Simulation summary

formula, space group, method, result
Ce₂Br₅F₂, Cmmm, r2SCAN+U, Bader volume averaged over Ce sites 18.6 Å^3; Bader volume averaged over Br sites 39.5 Å^3; Bader volume averaged over F sites 18.0 Å^3
TlRhNpS₃, P2₁/m, r2SCAN+rVV10, shortest Rh–S bond length 2.32 angstrom; shortest Np–S bond length 2.68 angstrom; shortest Tl–S bond length 3.16 angstrom
Mg₂Rh₅ZnAs₂, P4/mbm, r2SCAN, hyperbolic window width 0.00 eV; avg. Im ε_inter for λ from 800 to 2500 nm 38
Ba3Pt2Ga4, C2/m, r2SCAN, computed E_gap with SO coupling 0.00 eV
AmB4O7, Pmn21, r2SCAN, E_form -2.71 eV per atom
VMnRuRh, F-43m, r2SCAN, imaginary part of the interband dielectric function at 3 eV 27; imaginary part of the interband dielectric function at 5 eV 11
C8H12B2N4O5, P21212, r2SCAN+rVV10 shifted to the HSE06 gap, energy at which direct absorption first reaches 1 per micrometre 5.14 eV; computed E_onset − Eg 0.30 eV; energy at which direct absorption first reaches 10 per micrometre 5.83 eV; optical absorption coefficient for vertical transitions at a wavelength of 589 nm 0.00 per μm; ideal PCE at 0.5 μm absorber thickness (direct transitions only) 0.0 %
Ti3Ta3Ge4, Amm2, r2SCAN, imaginary part of the interband dielectric function at 3 eV 15; imaginary part of the interband dielectric function at 5 eV 11
Rb3NaIrO6, R-3c, r2SCAN, magnitude of the Na quadrupole coupling constant 4.22 MHz; maximum sodium nuclear quadrupole resonance (NQR) frequency 2.11 MHz; principal EFG component Vzz at the O site -5.22 ×10²¹ V/m²; asymmetry parameter η of the O EFG tensor 0.96; magnitude of the O quadrupole coupling constant 3.23 MHz; maximum oxygen nuclear quadrupole resonance (NQR) frequency 0.860 MHz
RbAcCr₂O₈, P-3m1, r2SCAN, occupation n_5f per Ac atom 0.4; centre of gravity of the occupied Ac 5f states with respect to the top of the valence band -1.76 eV; occupation n_2p per O atom 4.7; centre of gravity of the occupied O 2p states with respect to the top of the valence band -1.70 eV
CuMoTeO₆, P-42₁m, r2SCAN+U+rVV10, mean Bader charge on copper atoms 1.32 e; mean Bader charge on molybdenum atoms 2.76 e; mean Bader charge on tellurium atoms 2.49 e; mean Bader charge on oxygen atoms -1.09 e
CuMg₃₁O₃₂, P4/mmm, r2SCAN+U, E_form -2.97 eV per atom
Ra4ScWReO12, R3m, r2SCAN, E_form -2.86 eV per atom
Rb₂AgFeF₆, Fm-3m, r2SCAN+U, occupation n_2p per F atom 5.7; centre of gravity of the occupied F 2p states with respect to the top of the valence band -4.01 eV
MgRu₂O₆, P321, r2SCAN, fractional change in magnetic moment per fractional change in volume 0.96; bulk modulus B 218 GPa
NiPt6Zn5, Immm, r2SCAN, Ni 3d contribution to N(EF) in states per eV per Ni atom 1.19; Pt 5d contribution to N(EF) in states per eV per Pt atom 0.25; Zn 3d contribution to N(EF) in states per eV per Zn atom 0.009
Rh₂PtZn, Cm, r2SCAN, imaginary part of the interband dielectric function at 0.5 eV 148; imaginary part of the interband dielectric function at 0.75 eV 87; imaginary part of the interband dielectric function at 1 eV 56; imaginary part of the interband dielectric function at 1.25 eV 45; imaginary part of the interband dielectric function at 1.5 eV 35; imaginary part of the interband dielectric function at 2 eV 28
Sr₂Ir₄GaSi₃, P-4m2, r2SCAN, Bader volume averaged over Sr sites 16.2 Å^3; Bader volume averaged over Ir sites 24.0 Å^3; Bader volume averaged over Ga sites 13.0 Å^3; Bader volume averaged over Si sites 12.3 Å^3
Mg6GaSn, P4/mmm, r2SCAN, bare Drude plasma energy 7.11 eV; smallest eigenvalue of the unscreened plasma frequency tensor 7.00 eV; lowest volume plasmon energy Ep 12.33 eV; plasmonic quality factor −ε1/ε2 at 633 nm 0.74; αs (opaque sample) 24 %; visible light transmittance of a 10 nm film 14 %
Ca3Be6(B3O10)(BO3)2F, P63/m, r2SCAN, occupation n_2p per B atom 1.1; centre of gravity of the occupied B 2p states with respect to the top of the valence band -5.09 eV; occupation n_2p per O atom 5.0; centre of gravity of the occupied O 2p states with respect to the top of the valence band -3.12 eV; occupation n_2p per F atom 5.7; centre of gravity of the occupied F 2p states with respect to the top of the valence band -3.97 eV
Y₅Ir, C2/m, r2SCAN, magnetic moment 0.00 Bohr magnetons per atom
MgHfAgAu, F-43m, r2SCAN, bare Drude plasma energy 4.84 eV; lowest volume plasmon energy Ep 12.17 eV; plasmonic quality factor −ε1/ε2 at 633 nm 0.42; αs (opaque sample) 42 %; visible light transmittance of a 10 nm film 41 %; avg. Im ε_inter for λ from 800 to 2500 nm 35
Sr₃SbBr₃, Pm-3m, HSE06, computed energy gap 2.24 eV
CeRh, Cmcm, r2SCAN, μ0M 0.084 T; spin polarization at the Fermi level 47 %
Zn3Ga2, R-3m, r2SCAN, DOS at the Fermi level 0.22 per eV per atom
ordered Sc₃SiSe₀.₅S₁.₅, C2/m, r2SCAN, principal EFG component Vzz at the Si site -0.66 ×10²¹ V/m²; asymmetry parameter η of the Si EFG tensor 0.40; principal EFG component Vzz at the Se site 1.79 ×10²¹ V/m²; asymmetry parameter η of the Se EFG tensor 0.60
La2PdZn4Ge3, P-4m2, r2SCAN, E_form -0.60 eV per atom
Mn₂CoPt, P4/mmm, r2SCAN, shortest Mn–Co bond length 2.51 angstrom; shortest Mn–Pt bond length 2.67 angstrom
TlUCl6, C2/m, r2SCAN+U, CBM effective mass 12.00 m_e
CsEu₂Cl₅, I4/mcm, r2SCAN+U, mean Eu spin magnetic moment including the spin polarization it induces 6.97 μ_B
In₃NpBr₇, Cm, r2SCAN+rVV10, 300 K effective density of valence-band states NV 1.1e+19 per cm³; separation of the two highest valence bands in the VBM spin channel 0.35 eV; energy separation between the spin-up and spin-down valence-band maxima 0.10 eV
Sc₅GaSn₃, P6₃/mcm, r2SCAN, principal EFG component Vzz at the Ga site 1.82 ×10²¹ V/m²; asymmetry parameter η of the Ga EFG tensor 0.00; magnitude of the Ga quadrupole coupling constant 7.52 MHz; maximum gallium nuclear quadrupole resonance (NQR) frequency 3.76 MHz; principal EFG component Vzz at the Sn site 10.0 ×10²¹ V/m²; asymmetry parameter η of the Sn EFG tensor 0.76